crystal & symmetry & case & theory & remark & result \\
\hline
rubidium zinc hydride Rb$_2$ZnH$_4$ & Pnma & Al$_{Zn}$ & HSE06 & - & (+/0) CTL above the VBM 4.08 eV; (+/0) CTL below the CBM 1.11 eV; (0/-) CTL above the VBM 4.32 eV; (0/-) CTL below the CBM 0.87 eV \\
sodium tin oxide Na$_4$SnO$_4$ & P$\bar{1}$ & (011) face, Na-terminated, with NaO beneath, from the bulk band edges & r2SCAN & - & EA 2.1 eV \\
AgIn$_x$Al$_{1-x}$O$_2$ (x = 0.5) & R$\bar{3}$m & randomly mixed alloy & r2SCAN & - & heat of mixing 44.2 meV atom⁻¹; regular-solution interaction parameter 0.707 eV per shared site; ρ 6.85 g/cm^3; V/V$_{Vegard}$ − 1 -0.1 % \\
Ag$_{1-x}$Rh$_x$ (x = 0.746) & Fm$\bar{3}$m & randomly mixed alloy & r2SCAN & - & cell volume per atom 15 Å³ per atom \\
MnCo2 & Cmcm & (021) surface, ending in Mn over Co & r2SCAN & - & work function φ 3.9 eV \\
zinc blende SiGe & - & (C$_{Si}$ + v$_{Si}$) complex, atomically ordered alloy & r2SCAN & C_Si–v_Si(-2) can rearrange into a lower defect; C_Si–v_Si(-3) can rearrange into a lower defect; C_Si–v_Si can rearrange into a lower defect; at or just beyond a band edge in HSE06 & (2-/3-) CTL above the VBM 0.93 eV \\
Y3In5S12 & P21/m & (10-1) surface, ending in half a plane of Y over InS & r2SCAN & - & outward displacement of the outermost Y atoms relative to the slab centre -0.43 Å \\
epsilon-FeSi & - & one iron and one silicon atom with their lattice sites swapped, charge: 0 & r2SCAN & - & antisite pair formation energy (nearby sites) 2.26 eV \\
barium palladium fluoride Ba$_2$PdF$_6$ & Cmce & (100) face, terminated by a half layer of Pd, with 2 F beneath, from the bulk band edges & r2SCAN & - & ionization potential (IP) 7.2 eV \\
monoclinic SiAs & - & (20$\bar{1}$) face, As-terminated, with 2 As beneath & r²SCAN+rVV10 & - & outward displacement of the outermost As atoms relative to the slab centre 0.00 Å \\
cubic Sc2O3 & Ia-3 & Si on Sc's site & PBE0 & - & metastable (+/0) CTL above the VBM 5.74 eV; metastable (0/-) CTL above the VBM 5.19 eV \\
magnesium cadmium telluride MgCdTe$_2$ & R3m & Te$_{Cd}$ & r²SCAN+rVV10 with HSE06 band edges & further charges may be stable & FWHM at room temperature of the luminescence from hole capture by a centre of charge -2 0.32 eV \\
hafnium zirconium oxide HfZrO$_4$ & Pc & (La$_{Hf}$ + La$_{Hf}$) complex, atomically ordered alloy & HSE06 & the host may rearrange around La_Hf–La_Hf(0); La_Hf–La_Hf can rearrange into a lower defect & binding energy for neutral defects (energy released on pairing) 0.53 eV \\
m-ZrO$_2$ & - & W$_{i}$ & r²SCAN with HSE06 band edges & further charges may be stable & unpaired-electron count n$_{unp}$ at a net charge of 0 0.00 \\
Cr$_3$Ga intermetallic & Pm$\bar{3}$n & (100) face, terminated by a half layer of Cr, with Cr$_2$Ga beneath & r2SCAN & - & isotropic part of the surface stress tensor (positive for tension) 1.2 N/m \\
LiSi$_2$N$_3$ & Cmc2$_1$ & N$_{Si}$ & HSE06 & - & (+/0) CTL above the VBM 1.74 eV; (+/0) CTL below the CBM 4.77 eV; (0/-) CTL above the VBM 2.14 eV; (0/-) CTL below the CBM 4.37 eV; (-/2-) CTL above the VBM 3.84 eV; (-/2-) CTL below the CBM 2.67 eV \\
copper chromium hafnium sulfide CuCrHfS$_4$ & Imma & (011) face, terminated by a half layer of Cr, with Cu beneath & r2SCAN & - & atom-projected moment m of the Cr atoms closest to the surface 3.03 μB \\
InTe & R-3m & F on Te's site & r²SCAN+rVV10 with HSE06 band edges & - & luminescence band width at room temperature for capture of an electron by the defect with charge +1 0.27 eV \\
tetradymite-type Sb$_2$Te$_2$Se & R$\bar{3}$m & Se$_{Sb}$, in the growth regime where the defect forms most readily & r²SCAN+rVV10 with HSE06 band edges & - & formation energy (E$_F$ = E$_g$/2) 1.02 eV \\
alpha-Mg$_3$Sb$_2$ & - & O$_{Sb}$ & HSE06 & - & (+/0) CTL above the VBM 0.62 eV; (+/0) CTL below the CBM 0.00 eV \\
wurtzite ZnO & P63mc & Na on Zn's site next to Si on Zn's site & r2SCAN & a level of Na_Zn may be missing & binding energy for (Na$_{Zn}$-Si$_{Zn}$)$^{+}$ formed from Na$_{Zn}^{-}$ + Si$_{Zn}^{2+}$ (energy released on pairing) 1.11 eV \\
plutonium chloride PuCl$_3$ & P6$_3$/m & (10$\bar{1}$0) face, Cl-terminated, with Cl and Pu beneath, from the bulk band edges & r2SCAN & - & ionization potential (IP) 6.2 eV \\
BiMnO3 & C2/c & (110) surface, ending in Mn over O and, on the other side, ending in O over Bi, O and O & r2SCAN & - & γ$_{avg}$ 0.90 J/m^2; tensile surface stress averaged over both faces and all in-plane directions 0.5 N/m \\
NaLiCO$_3$ & P1 & (001) face, Li-terminated, with Li and O beneath, from the bulk band edges & r2SCAN & - & EA 0.1 eV \\